With PBEsol, we obtain for monoclinic ordered Sc2Se2.5S0.5 in Pm an orientationally averaged effective hole mass (harmonic average) of 0.327 m_0, a modulus of rigidity (Hill average) of 24.60 GPa, a VRH-averaged elastic modulus E of 62.10 GPa, a highest Γ-point phonon frequency of the simulation cell of 332.8 1/cm, a ΔH_mix relative to Sc2Se3 (P21/m) and Sc2S3 (P21/m) of -0.550 meV/atom and a Voigt-Reuss-Hill Poisson ratio ν_VRH of 0.262.
Calculations on monoclinic FeC2N2SeS in Cm with vdW-DF2 (remark: not the ground state; doubtful: the cell isn't fully relaxed) yield a ΔEf of 0.06 eV per atom.
Calculations on tetragonal Li2BrClF8 in P-4 with PET-MAD-S 1.6 (machine-learned potential) (remark: doubtful: it relaxed to a cell whose proportions differ from the given one's by over 8%) yield a volume of 14.5 Å³/atom.
With DD-RSH-CAM, we obtain for monoclinic LaSc2F3At6 in Cm a calculated smallest direct gap of 2.728 eV.